Simulation summary

We ran DFT (r2SCAN) on MgTi$_{36}$InSi$_{16}$N$_{18}$ (Amm2) and found that its formation energy is -1.28 eV/atom. We ran DFT (r2SCAN) on Ca$_{2}$V$_{2}$O$_{7}$ (calcium pyrovanadate) (P4$_{1}$2$_{1}$2) and found that its formation energy is -3.01 eV/atom. Experimentally, Ca2V2O7 (P-1) has a formation enthalpy of -3088.6 kJ/mol, or -2.9101 eV/atom (298 K). We ran r2SCAN+rVV10 on LiBaAgSnS4 (I-4) and found that its net spin moment is 0.00 μ_B/atom. We ran r2SCAN+rVV10 on the W(NH$_{3}$)O$_{3}$ (011) surface (Pc) (remark: may be polar) and found that its surface energy σ is 1.02 J/m². We ran DFT (r2SCAN) on FeIrAl$_{2}$ (Fm-3m) and found that its atomic volume is 12.7 Å³/atom. We ran DFT (r2SCAN) on Rb$_{3}$Tl$_{4}$I$_{7}$ (R3) and found that its formation energy is -1.17 eV/atom. When ScAlTe3Cl (P-3m1) is calculated with r2SCAN+D4, the ρ$_{calc}$ is 4.32 g/cm³, the E$_{hull}$ (compound itself excluded from the hull) is 124 meV per atom and the density of states at the Fermi level is 0.36 per eV per atom. When Ni$_{2}$Pd$_{4}$GaSi$_{5}$ (P2$_{1}$) is calculated with DFT (r2SCAN), the ρ$_{calc}$ is 7.50 g/cm³, the E$_{hull}$ (compound itself excluded from the hull) is 29 meV per atom, the cohesive energy (E$_{coh}$) is 4.83 eV/atom and the density of states at the Fermi level is 0.24 per eV per atom.